Formula	Space group	Method	Magnetic moment [μ_B/atom]
CrV2S4	P-1	LDA	0.0